At the DFT (PBEsol) level, SrY2Se4 [P2/m] shows a m_e* of 0.40 m₀.
According to DFT (PBEsol), MoWCr4 [F-43m] (1 + 1 superlattice) has a theoretical bandgap energy of 0.00 eV.
At the DFT (PBEsol) level, orthorhombic nickel digermanide [Pnnm] shows a bulk modulus K of 123 GPa.
At the DFT (r2SCAN) level, RuCoCuGa [P4mm] shows an elastic stiffness c13 of 168.3 GPa, an elastic stiffness c33 of 241.6 GPa, an elastic stiffness c44 of 134.8 GPa, a Γ-point frequency of the computational cell's topmost phonon branch of 249.1 cm⁻¹, a largest atomic spin magnetic moment of 1.447 μ_B and a ν (Hill average) of 0.324.